Calculated properties

Si substituting for Al in In2AlGaTe4 (P3m1) (1 in 4) was studied in r2SCAN+D3(BJ) (remark: doubtful: the moment doesn't fit the electron count, so bands are partly filled on this k-mesh), where its calculated ε(lowest unoccupied) − ε(highest occupied) equals 0.000 eV.
Within PBEsol, HfZrO4(010) (Pc, #7) (10.1 Å thick film) is found to have an electron affinity (EA) of 3.7 eV.
A neutral silicon-site vacancy (site 2 of 4) in GeSi4 (Imma, #74) (30-atom host supercell, Ge-rich regime) was studied in RPBE (remark: doubtful: it includes the strain energy of another functional's geometry), where its energy of formation equals 2.9 eV.
Within rev-vdW-DF2, a freestanding sheet of NbW2S6 (Cm, #8) (2L) is found to have a work function φ of 6.0 eV.
Within PBEsol, CdZnSe2 (P-4m2, #115) is found to have a lattice constant a of 4.119 Å and a lattice parameter c of 5.905 Å.
Within BLYP, a freestanding sheet of WMoTe4 (Cm, #8) (2L) (remark: doubtful) is found to have an ionization potential of 4.5 eV.
Within PBE, fcc Cu(001) (3.6 Å thick film) is found to have a density of electronic states g(E) within roughly 0.2 eV on either side of the Fermi level of 0.342 states/eV per atom.
Within SevenNet-0 (machine-learned potential), Rb3NaLi4O4 (Pm) is found to have a formation enthalpy of -1.4 eV per atom.